Computed values

At the r²SCAN level, an interface-adjacent O vacancy for o-Hf<sub>0.5</sub>Zr<sub>0.5</sub>O<sub>2</sub>(100) on a-SiO<sub>2</sub> (at a depth of 3.3 Å in amorphous SiO<sub>2</sub> from interface 2, 2-fold coordinated by Si) (remark: one site in one model; the same calculation in HSE06 missed its lab check) shows a (+2/0) charge transition level above the VBM of orthorhombic Hf<sub>0.5</sub>Zr<sub>0.5</sub>O<sub>2</sub> of 0.66 eV.